DFT results

formula  symmetry  method  result
Ba<sub>5</sub>AsI<sub>5</sub>  C2/m  HSE06  calculated band gap 0.00 eV
SrV<sub>2</sub>As<sub>2</sub>  I4/mmm  r2SCAN  nearest neighbours (V–As) 2.52 Å; nearest neighbours (Sr–As) 3.29 Å
CeCm4N5  R-3m  r2SCAN  nearest neighbours (Cm–N) 2.50 Å; nearest neighbours (Ce–N) 2.51 Å
AgF8Li2Si  Cmmm  r2SCAN  electron density of states mass 17 m_e; effective density of conduction states at 300 K 1.7e+21 per cm³; distance to the next conduction band of its spin 4.51 eV; hole mass 3.3 m_e; hole density of states mass 13 m_e; effective density of valence states at 300 K 1.1e+21 per cm³
CaVF<sub>7</sub>  P2<sub>1</sub>/m  r2SCAN  bulk modulus 49 GPa
Y3Zn2Ge4  C2/m  r2SCAN  wavelength (dip in reflectance) 460 nm; reflectance (dip in reflectance) 51 %
Re<sub>2</sub>C  P6<sub>3</sub>/mmc  r2SCAN  states at the Fermi level 0.24 per eV per atom
TiV<sub>2</sub>Au  P4<sub>2</sub>/mmc  r2SCAN  absorption of a small sphere in water (400 to 700 nm) 13 μm²/μm³; absorption of a small sphere in water (700 to 1350 nm) 3.8 μm²/μm³
Ta<sub>3</sub>Ag  Cmmm  r2SCAN  electrons per atom (filled shells, Ta 5d) 4.1; band centre from the Fermi level (filled shells, Ta 5d) -1.83 eV; electrons per atom (filled shells, Ag 4d) 9.7; band centre from the Fermi level (filled shells, Ag 4d) -5.23 eV
CsPrSiO<sub>4</sub>  P2<sub>1</sub>/m  r2SCAN  mean Bader basin volume (Cs) 36.4 Å³; mean Bader basin volume (Pr) 17.7 Å³; mean Bader basin volume (Si) 2.8 Å³; mean Bader basin volume (O) 17.4 Å³
Nb<sub>3</sub>AsP<sub>6</sub>O<sub>24</sub>  R3  r2SCAN  mean Bader basin volume (Nb) 8.9 Å³; mean Bader basin volume (As) 11.1 Å³; mean Bader basin volume (P) 2.8 Å³; mean Bader basin volume (O) 16.4 Å³
AcCl<sub>3</sub> (actinium(III) chloride)  P6<sub>3</sub>/m  r2SCAN with spin–orbit coupling  valence spin splitting 0.00 meV; valence spin splitting coefficient α 0.00 eV Å; conduction spin splitting 0.00 meV; conduction spin splitting coefficient α 0.00 eV Å
Ba<sub>3</sub>AlHO<sub>4</sub>  Pnma  r2SCAN  field gradient Vzz (Al) -1.19 ×10²¹ V/m²; field gradient's asymmetry (Al) 0.17; quadrupole coupling size (Al) 4.22 MHz; highest NQR line (Al) 1.26 MHz; field gradient Vzz (H) -0.037 ×10²¹ V/m²; field gradient's asymmetry (H) 0.19
Hg<sub>2</sub>GeS  R3m  r2SCAN+rVV10  electron mass (in the ab plane) 0.16 m_e; electron mass (along c) 0.32 m_e
V<sub>3</sub>O<sub>5</sub>F  P-1  r2SCAN+U  electrons per atom (filled shells, V 3d) 3.0; band centre from the valence band top (filled shells, V 3d) -3.24 eV; electrons per atom (filled shells, O 2p) 4.9; band centre from the valence band top (filled shells, O 2p) -4.09 eV; electrons per atom (filled shells, F 2p) 5.6; band centre from the valence band top (filled shells, F 2p) -6.76 eV
SrFe2Al9  P6/mmm  r2SCAN  states at the Fermi level per eV per atom of its element (Sr 4d) 0.15; states at the Fermi level per eV per atom of its element (Fe 3d) 0.92; states at the Fermi level per eV per atom of its element (Al 3p) 0.26
SnV6O12  R-3  r2SCAN+U  sizes of spin moments (with spin-orbit coupling, V) 1.36 μB; net spin moment (with spin-orbit coupling) 10.00 μB per formula unit
PbYSbI<sub>2</sub>  P3m1  r2SCAN+rVV10  volume 36.6 Å³ per atom
BaZnIn  P6<sub>3</sub>/mmc  r2SCAN  bulk modulus 32 GPa
KCeGeSe<sub>4</sub>  P2<sub>1</sub>  r2SCAN+rVV10 shifted to the HSE06 gap  refractive index at 589 nm (perpendicular to the ab plane) 2.27; refractive index at 589 nm (along b) 2.39; refractive index at 589 nm (along a) 2.41
Pb2Mn2O5  Pnma  r2SCAN+U  largest spin moment within a sphere 3.39 μB; best other order less best altermagnet -33 meV per magnetic atom
NaPbYF<sub>6</sub>  P4<sub>2</sub>nm  r2SCAN  field gradient Vzz (Y) -5.86 ×10²¹ V/m²; field gradient's asymmetry (Y) 0.80
RhZn<sub>3</sub>  I4/mmm  r2SCAN  states at the Fermi level 0.33 per eV per atom
Ca<sub>2</sub>PdAu  P2<sub>1</sub>/m  r2SCAN  plasma frequency 4.18 eV; rms Fermi velocity 6.75 ×10⁵ m/s; resistivity times mean free path 20.5 ×10⁻¹⁶ Ω m²; lowest plasma frequency 3.38 eV; highest plasma frequency 4.88 eV; resistivity times mean free path along best axis 15.7 ×10⁻¹⁶ Ω m²
Cs<sub>2</sub>SnAs  Pbcm  r2SCAN+rVV10  mean Bader basin volume (Cs) 37.7 Å³; mean Bader basin volume (Sn) 36.4 Å³; mean Bader basin volume (As) 39.6 Å³
SrAlO(BO<sub>3</sub>)  Pccn  r2SCAN  elastic constant (C44) 14.7 GPa; elastic constant (C55) 13.4 GPa; elastic constant (C66) 22.6 GPa
RaHCl<sub>3</sub>  P2<sub>1</sub>/c  r2SCAN+rVV10  mean Bader charge (Ra) 1.66 e; mean Bader charge (H) 0.41 e; mean Bader charge (Cl) -0.69 e
Zr<sub>4</sub>CoBi  P2<sub>1</sub>/m  r2SCAN  mean Bader charge (Zr) 0.95 e; mean Bader charge (Co) -2.23 e; mean Bader charge (Bi) -1.57 e
CaPaNb<sub>2</sub>O<sub>8</sub>  I-4  r2SCAN  electrons per atom (filled shells, Pa 6d) 1.4; band centre from the valence band top (filled shells, Pa 6d) -6.90 eV; electrons per atom (filled shells, Pa 5f) 1.7; band centre from the valence band top (filled shells, Pa 5f) -2.42 eV; electrons per atom (filled shells, Nb 4d) 2.6; band centre from the valence band top (filled shells, Nb 4d) -6.93 eV
AcPdIrO<sub>6</sub>  P-31c  r2SCAN  energy above hull 28 meV/atom; cohesive energy 5.09 eV/atom; density 8.11 g/cm³; formation energy with spin-orbit coupling -1.564 eV/atom
Au<sub>5</sub>Zn<sub>4</sub>In  P4/mmm  r2SCAN  states at the Fermi level 0.23 per eV per atom
In<sub>2</sub>Se<sub>2</sub>S  I4<sub>1</sub>md  HSE06  calculated least direct gap 2.35 eV; calculated band gap with spin-orbit coupling 2.29 eV